{"compound": "a single Rh adatom at a B step (with a triangular microfacet), with Ta in every second site of its edge, of Rh(111)", "method": "transition-state theory on RPBE with PBEsol's prefactor", "remark": "the same calculation in r2SCAN+rVV10 missed its lab check on barriers; the added element's arrangement is assumed; the prefactor is assumed, and may be tenfold off", "exchange rate per path for step descent at 25 °C [s⁻¹]": 1.1e+07, "exchange rate per path for step descent at 100 °C [s⁻¹]": 1.3e+08, "exchange rate per path for step descent at 250 °C [s⁻¹]": 2.1e+09, "exchange rate per path for step descent at 400 °C [s⁻¹]": 1e+10}
{"compound": "single Cu adatom at a B-type step on Cu(111) with 50% Ru in the edge row, at every other site", "method": "transition-state theory on r2SCAN+rVV10 with PBEsol's prefactor", "remark": "this method missed its lab check on barriers; the added element's arrangement is assumed; the prefactor is assumed, and may be tenfold off; only a scale, as the barrier is under 3 kT", "exchange rate per path for step descent at 25 °C [s⁻¹]": 1.4e+12, "exchange rate per path for step descent at 100 °C [s⁻¹]": 1.5e+12, "exchange rate per path for step descent at 250 °C [s⁻¹]": 1.6e+12, "exchange rate per path for step descent at 400 °C [s⁻¹]": 1.6e+12}
{"compound": "single Ir adatom at an A-type step on Ir(111) with In in every other edge site", "method": "transition-state theory on PBEsol with r2SCAN+rVV10's prefactor", "remark": "the same calculation in r2SCAN+rVV10 missed its lab check on barriers; the adatom is metastable, as it's lower once it enters or rearranges the surface; the added element's arrangement is assumed; the prefactor is assumed, and may be tenfold off", "exchange rate per path for step descent at 25 °C [s⁻¹]": 5.1e+09, "exchange rate per path for step descent at 100 °C [s⁻¹]": 1.8e+10, "exchange rate per path for step descent at 250 °C [s⁻¹]": 7.3e+10}
{"compound": "isolated Ru adatom at the A-type step (square microfacet) of Ru(0001), with every third edge site occupied by Zn", "method": "transition-state theory on r2SCAN+rVV10 with PBEsol's prefactor", "remark": "this method missed its lab check on barriers; the adatom is metastable, as it's lower once it enters or rearranges the surface; the slab's magnetism may be an artefact; the added element's arrangement is assumed; the prefactor is assumed, and may be tenfold off", "exchange rate per path for step descent at 25 °C [s⁻¹]": 98000, "exchange rate per path for step descent at 100 °C [s⁻¹]": 3.2e+06, "exchange rate per path for step descent at 250 °C [s⁻¹]": 1.7e+08, "exchange rate per path for step descent at 400 °C [s⁻¹]": 1.5e+09}
{"compound": "isolated aluminum adatom at an A step on Al(111)", "method": "transition-state theory on RPBE with r2SCAN+rVV10's prefactor", "remark": "the same calculation in r2SCAN+rVV10 missed its lab check on barriers; the prefactor is assumed, and may be tenfold off; only a scale, as the barrier is under 3 kT", "exchange rate per path for step descent at 25 °C [s⁻¹]": 4.5e+11, "exchange rate per path for step descent at 100 °C [s⁻¹]": 6.3e+11, "exchange rate per path for step descent at 250 °C [s⁻¹]": 9.4e+11, "exchange rate per path for step descent at 400 °C [s⁻¹]": 1.2e+12}
{"compound": "stepped Mo(110) with a single Mo adatom and a close-packed step having W at every second edge position", "method": "transition-state theory on RPBE with r2SCAN+rVV10's prefactor", "remark": "the same calculation in r2SCAN+rVV10 missed its lab check on barriers; the added element's arrangement is assumed; the prefactor is assumed, and may be tenfold off", "exchange rate per path for step descent at 25 °C [s⁻¹]": 0.090, "exchange rate per path for step descent at 100 °C [s⁻¹]": 44, "exchange rate per path for step descent at 250 °C [s⁻¹]": 50000, "exchange rate per path for step descent at 400 °C [s⁻¹]": 2.5e+06}
{"compound": "isolated Cu atom adsorbed at the B-type ledge of Co(0001) (triangular microfacet geometry)", "method": "transition-state theory on r2SCAN+rVV10 with RPBE's prefactor", "remark": "this method missed its lab check on barriers; the prefactor is assumed, and may be tenfold off", "exchange rate per path for step descent at 25 °C [s⁻¹]": 9.8e+09, "exchange rate per path for step descent at 100 °C [s⁻¹]": 2.7e+10}
{"compound": "a single Cu adatom at an A step (with a square microfacet) of Pt(111)", "method": "transition-state theory on PBEsol", "remark": "the same calculation in r2SCAN+rVV10 missed its lab check on barriers; the prefactor is assumed, and may be tenfold off", "exchange rate per path for step descent at 25 °C [s⁻¹]": 30, "exchange rate per path for step descent at 100 °C [s⁻¹]": 4600, "exchange rate per path for step descent at 250 °C [s⁻¹]": 1.5e+06, "exchange rate per path for step descent at 400 °C [s⁻¹]": 3.6e+07}
{"compound": "a single Ru adatom at a close-packed step of Ta(110)", "method": "transition-state theory on RPBE with PBEsol's prefactor", "remark": "the same calculation in r2SCAN+rVV10 missed its lab check on barriers; the prefactor is assumed, and may be tenfold off", "exchange rate per path for step descent at 25 °C [s⁻¹]": 0.012, "exchange rate per path for step descent at 100 °C [s⁻¹]": 8.5, "exchange rate per path for step descent at 250 °C [s⁻¹]": 14000, "exchange rate per path for step descent at 400 °C [s⁻¹]": 890000}
{"compound": "isolated Cu atom adsorbed at the B-type ledge of Au(111) (triangular microfacet geometry)", "method": "transition-state theory on RPBE with r2SCAN+rVV10's prefactor", "remark": "the same calculation in r2SCAN+rVV10 missed its lab check on barriers; the prefactor is assumed, and may be tenfold off", "exchange rate per path for step descent at 25 °C [s⁻¹]": 1.4e+09, "exchange rate per path for step descent at 100 °C [s⁻¹]": 6.4e+09, "exchange rate per path for step descent at 250 °C [s⁻¹]": 3.6e+10, "exchange rate per path for step descent at 400 °C [s⁻¹]": 9.2e+10}
{"compound": "isolated osmium adatom at an A step on Os(0001)", "method": "transition-state theory on PBEsol with r2SCAN+rVV10's prefactor", "remark": "the same calculation in r2SCAN+rVV10 missed its lab check on barriers; the prefactor is assumed, and may be tenfold off", "exchange rate per path for step descent at 25 °C [s⁻¹]": 8.8e-06, "exchange rate per path for step descent at 100 °C [s⁻¹]": 0.031, "exchange rate per path for step descent at 250 °C [s⁻¹]": 340, "exchange rate per path for step descent at 400 °C [s⁻¹]": 60000}